First-principles data

Compound; Case; Method; Remark; Result
structurally rearranged model of a-Si3N4 with F and NH species; one impact of a neutral 25 eV Ne atom, polar angle 0°, aim 0.1 Å from highest Si, trajectory clearing F at 0.6 Å above the top by 0.69 Å and Si at 0.8 Å below the top by 0.10 Å, T_slab = 0 K, depth origin at the host's highest atom, positive downward; r2SCAN molecular dynamics; "one trajectory, not a mean; a learned potential made the glass"; "kinetic energy of the target slab 0.8 fs into the simulation 0.00 eV; kinetic energy of the target slab 5 fs into the simulation 0.00 eV; kinetic energy of the target slab 9.3 fs into the simulation 0.10 eV; kinetic energy of the target slab 13.2 fs into the simulation 3.81 eV; kinetic energy of the target slab 15.8 fs into the simulation 10.12 eV; kinetic energy of the target slab 22.7 fs into the simulation 13.69 eV"
bromine-terminated silicon (100) in the 2×1 reconstruction (one Br at each end of every dimer); one impact of a neutral 25 eV Ar atom, 0° incidence, aimed 0.1 Å from the midpoint of the widest opening between the uppermost atoms, line of flight 1.90 Å from a Si atom lying 1.2 Å beneath the top and 0.15 Å from another Si atom lying 2.5 Å beneath the top, T_slab = 0 K, depths below the topmost host atom (negative above); r2SCAN molecular dynamics; one trajectory, not a mean; kinetic energy of the target slab 568 fs into the simulation 2.52 eV
bare TiN(100); one impact of a neutral 15 eV Ar atom, incident along the normal, aimed at a point 0.1 Å from the middle of the widest gap between the top atoms, on a line that passes 1.40 Å from N at the top and 1.58 Å from N at the top, slab at 0 K, depths below the host's highest atom, negative above it; r2SCAN molecular dynamics; one trajectory, not a mean; "kinetic energy of the target slab 1.3 fs into the simulation 0.00 eV; kinetic energy of the target slab 8.9 fs into the simulation 0.00 eV; kinetic energy of the target slab 16.6 fs into the simulation 0.00 eV; kinetic energy of the target slab 24.4 fs into the simulation 0.06 eV; kinetic energy of the target slab 33.4 fs into the simulation 1.13 eV; kinetic energy of the target slab 38.3 fs into the simulation 2.55 eV"
freestanding graphene; one impact of a neutral 50 eV Ar atom, incidence ⊥ surface, two top-layer C atoms 1.10 and 1.11 Å off the incident axis, slab T = 0 K, depth from the top host atom (+ below, − above); r2SCAN molecular dynamics; one trajectory, not a mean; "kinetic energy of the target slab 30.8 fs into the simulation 19.02 eV; kinetic energy of the target slab 50.4 fs into the simulation 15.91 eV; kinetic energy of the target slab 131.9 fs into the simulation 17.44 eV; kinetic energy of the target slab 224 fs into the simulation 18.97 eV; kinetic energy of the target slab 310.5 fs into the simulation 17.04 eV; kinetic energy of the target slab 355.4 fs into the simulation 15.55 eV"
rearranged form of amorphous Al2O3 with F; one impact of a neutral 35 eV Ar atom, incident along the normal, on a line that passes 1.32 Å from F 0.7 Å above the top and 1.45 Å from Al 0.5 Å below the top, slab at 0 K, depths below the host's highest atom, negative above it; r2SCAN molecular dynamics; "one trajectory, not a mean; a learned potential made the glass"; "kinetic energy of the target slab 1 fs into the simulation 0.00 eV; kinetic energy of the target slab 6 fs into the simulation 0.00 eV; kinetic energy of the target slab 11 fs into the simulation 0.03 eV; kinetic energy of the target slab 16.1 fs into the simulation 0.76 eV; kinetic energy of the target slab 21.4 fs into the simulation 4.51 eV; kinetic energy of the target slab 27.1 fs into the simulation 7.31 eV"
single WSe2 sheet; one impact of a neutral 25 eV Kr atom, 0° incidence, targeted 0.1 Å from the highest W, straight-line path 1.84 Å from one top-layer Se atom and 1.87 Å from another, 0 K slab, z positive into the surface from the host's highest atom; r2SCAN molecular dynamics; one trajectory, not a mean; "kinetic energy of the target slab 1.3 fs into the simulation 0.00 eV; kinetic energy of the target slab 9.8 fs into the simulation 0.00 eV; kinetic energy of the target slab 18.5 fs into the simulation 0.01 eV; kinetic energy of the target slab 27.5 fs into the simulation 0.13 eV; kinetic energy of the target slab 38 fs into the simulation 1.52 eV; kinetic energy of the target slab 40.7 fs into the simulation 2.35 eV"
clean (100) surface of MgO; one impact of a neutral 15 eV Ar atom, incident along the normal, aimed at a point 0.1 Å from the middle of the widest gap between the top atoms, on a line that passes 1.40 Å from O at the top and 1.45 Å from Mg at the top, slab at 0 K, depths below the host's highest atom, negative above it; r2SCAN molecular dynamics; "the total energy wasn't well conserved; one trajectory, not a mean"; kinetic energy of the target slab 206.1 fs into the simulation 3.92 eV
uncovered Mo(110) substrate; one impact of a neutral 35 eV Ar atom, launched straight down at a 0 K slab, toward a spot 0.1 Å from the highest Mo atom, on a line 0.10 Å from a top Mo and 1.47 Å from another Mo 2.1 Å below the top, depths counted down from the highest host atom, negative values lying above it; r2SCAN molecular dynamics; one trajectory, not a mean; "kinetic energy of the target slab 34.5 fs into the simulation 23.07 eV; kinetic energy of the target slab 44.6 fs into the simulation 15.87 eV; kinetic energy of the target slab 54.7 fs into the simulation 16.04 eV; kinetic energy of the target slab 64.8 fs into the simulation 15.18 eV; kinetic energy of the target slab 107.4 fs into the simulation 7.20 eV; kinetic energy of the target slab 695.7 fs into the simulation 5.34 eV"
(100)-oriented Si0.5Ge0.5 (2×1 surface reconstruction, termination of 1 Cl/dimer atom); one impact of a neutral 50 eV Ar atom, impact at θi = 75°, aimed 1.85 Å off Cl lying 1.9 Å above the top and 1.08 Å off Cl lying 2.0 Å above the top, slab held at 0 K, depths counted downward from the highest host atom, negative above it; r2SCAN molecular dynamics; one trajectory, not a mean; "kinetic energy of the target slab 180.9 fs into the simulation 2.58 eV; kinetic energy of the target slab 223.9 fs into the simulation 2.62 eV; kinetic energy of the target slab 559.9 fs into the simulation 2.17 eV"
amorphous SiO2 with 4.1 Si-CH3 per nm²; one impact of a neutral 25 eV H atom, perpendicular incidence, aimed 0.1 Å off the highest Si atom, path 1.28 Å from H (1.7 Å above the top) and 1.40 Å from C (0.8 Å above the top), substrate at 0 K, depths from the host's highest atom, positive downward, negative above; r2SCAN molecular dynamics; "the pseudopotentials make the closest collision's repulsion too low; one trajectory, not a mean; a learned potential made the glass"; "kinetic energy of the target slab 5.8 fs into the simulation 0.10 eV; kinetic energy of the target slab 6.4 fs into the simulation 0.82 eV; kinetic energy of the target slab 7.5 fs into the simulation 2.60 eV; kinetic energy of the target slab 8.5 fs into the simulation 2.65 eV; kinetic energy of the target slab 10.5 fs into the simulation 2.22 eV; kinetic energy of the target slab 11.5 fs into the simulation 1.94 eV"